Simulation summary

SevenNet-0 (machine-learned potential) gives rhombohedral Mn3HgS2Se2 (R3m) a bulk modulus of 52 GPa.

CAM-B3LYP predicts that monoclinic Sn3PbO8 (Pm) (+2% equibiaxial strain in (001)) has a calculated band gap of 4.47 eV.

MS-PBEl predicts that hexagonal Eu2AgAuAs2 (P-6m2) has a net magnetic moment of 2.33 μB per atom.

r2SCAN+D3(BJ) gives triclinic C8H6O4S2W (P-1) (at 1 GPa) (remark: doubtful: the cell isn't fully relaxed) a hole mass (harmonic mean over directions) of 3.408 m_e.

r²SCAN predicts that VSnS3Se (Ima2) (-2% biaxial strain in the (001) plane) has a volume of 21.8 Å³ per atom.

SG4 gives orthorhombic Mo3Pt5 (Pmm2) (uniaxially strained by +3.6% along [100], zero transverse strain) a density of states within about 0.2 eV of the Fermi level of 0.865 states/eV per atom.

MS2 gives cubic CuGaF4 (P-43m) (at 4 GPa) a volume of 14.2 Å³ per atom.

r²SCAN predicts that cubic NaCaAs (F-43m) has a volume of 27.6 Å³ per atom.

r²SCAN gives tetragonal CsRb2RhO4 (I-4m2) (-1% [001] uniaxial strain) a largest spin moment on one atom of 0.931 μB, an energy relative to the unstrained cell of 0.311 meV/atom and a uniaxial stress, positive in tension of -0.330 GPa.

DFT-LDA gives tetragonal oxygen (P42/mnm) (at 4 GPa) a volume of 11.4 Å³ per atom.

PET-MAD-S 1.6 (machine-learned potential) predicts that cubic SrNbS3 (Pm-3m) has a volume of 22.8 Å³ per atom.

GGA-PBEsol predicts that orthorhombic VCr5RhNi (Pmm2) has a formation energy of 0.01 eV per atom.

RPA@r2SCAN predicts that MgO4 (P2/m) (remark: doubtful: a missing or small moment may come from starting with too little spin, or none) has a formation energy of -0.80 eV per atom.

PET-OMat-S (machine-learned potential) predicts that MoAu4 (C2/m) (+2% biaxial strain in the (010) plane) has an energy relative to the unstrained cell of 3.203 meV/atom and a mean in-plane stress, positive in tension of 1.390 GPa.

DFT-LDA predicts that orthorhombic Zr3W3Ir2 (Pmm2) (remark: doubtful: it includes the strain energy of another functional's geometry) has a formation energy of -0.24 eV per atom.

HSE predicts that monoclinic PbGeAs2O8 (C2/m) (constrained to the BaGeAs2O8 lattice) has a calculated band gap of 4.85 eV.

r2SCAN+SOC predicts that monoclinic Y3In4Al2 (C2/m) (remark: doubtful) has a density of states within about 0.2 eV of the Fermi level of 0.334 states/eV per atom.

r²SCAN gives trigonal Sn3Cd3SSe5 (P3m1) a formation energy of -0.45 eV per atom.

r²SCAN gives Sc4Rh8Zn2InGa (I4/mmm) a density of states within about 0.4 eV of the Fermi level of 0.308 states/eV per atom.

HSE predicts that monoclinic Al2Se3S2 (Cm) has a shortest distance from Se to its first shell of neighbours of 2.445 Å and a longest distance from Se to its first shell of neighbours of 2.836 Å.

r²SCAN gives CoBi2O6 (P-31m) an elastic constant C13 of 85.25 GPa, an elastic constant C33 of 139.9 GPa, an elastic constant C44 of 56.56 GPa, a largest spin moment on one atom of 2.729 μB, a Poisson's ratio (Hill average) of 0.348 and a longitudinal speed of sound in a polycrystal of 4.746 km/s.

HSE gives cubic perovskite BaMoO3 (Pm-3m) a formation energy of -2.35 eV per atom. Measurements on it find a formation enthalpy of -289 kcal/mol (298 K).

r2SCANh predicts that trigonal Hf2SnS2Se4 (P3m1) (at 3 GPa) has a calculated band gap of 1.05 eV.

HSE06+D3 gives rhombohedral sulphur (R-3) (+1.5% equibiaxial strain in (0001)) (remark: doubtful) a mean electron effective mass of 1.28 electron masses.